Computed values

When an H atom (neighbours Ga at 1.64 Å (which has 4 O), In at 2.21 Å (4 O); nearest O at 2.40 and 2.51 Å) at interstitial H (charge -1; as H on metal; nearest metals Ga at 1.6 Å, In at 2.2 Å, Zn at 2.6 Å, Zn at 2.7 Å and Ga at 3.6 Å) in amorphous In-Ga-Zn oxide (In:Ga:Zn = 1:1:2) is calculated with LAK on r2SCAN geometries (remark: such values missed their lab check, which had only other elements; a learned potential made the glass; usually not the lowest form at this charge; includes a lasting rearrangement of the glass), the ²H NMR quadrupolar coupling parameter C_Q is 0.053 MHz and the EFG tensor asymmetry is 0.41.
When an H atom (neighbours Ga at 1.61 Å (which has 3 O), In at 2.26 Å (5 O); nearest O at 2.65 and 2.67 Å) at an O vacancy holding one H (charge +1; as H on metal; the missing O was bonded to 3 In and 1 Ga; nearest metals Ga at 1.9 Å, In at 2.3 Å, In at 2.6 Å, In at 2.7 Å and Ga at 3.6 Å) in amorphous In-Ga-O with In:Ga = 1:1 is calculated with LAK on r2SCAN geometries (remark: such values missed their lab check, which had only other elements; a learned potential made the glass), the ²H NMR quadrupolar coupling parameter C_Q is 0.070 MHz and the EFG tensor asymmetry is 0.16.
We ran LAK on r2SCAN geometries on an H atom (of a hydroxyl; nearest O at 1.005 and 1.66 Å; its O has Zn at 2.05 Å (which has 4 O), Zn at 2.06 Å (4 O), Zn at 2.09 Å (4 O)) at interstitial H (charge +1; as a hydroxyl; nearest metals Zn at 2.3 Å, Zn at 2.4 Å, Zn at 2.8 Å, Zn at 2.9 Å and In at 2.9 Å) in amorphous In-Ga-Zn oxide (In:Ga:Zn = 1:3:6) (remark: such values missed their lab check, which had only other elements; a learned potential made the glass) and found that its ²H NMR quadrupolar coupling parameter C_Q is 0.183 MHz and its EFG tensor asymmetry is 0.11.
When an H atom (neighbours Zn at 1.75 Å (which has 2 O), In at 1.88 Å (5 O); nearest O at 2.55 and 2.62 Å) at an O vacancy holding one H (charge -1; as H on metal; the missing O was bonded to 1 In and 2 Zn; nearest metals Zn at 1.6 Å, Zn at 1.8 Å, In at 1.8 Å, In at 2.8 Å and Zn at 2.8 Å) in amorphous In-Ga-Zn oxide (In:Ga:Zn = 1:1:4) is calculated with r2SCAN (remark: such values missed their lab check, which had only other elements; a learned potential made the glass; metals trap two of the electrons, and in HSE06 such forms are almost never as stable as charge +1), the ²H NMR quadrupolar coupling parameter C_Q is 0.044 MHz and the EFG tensor asymmetry is 0.58.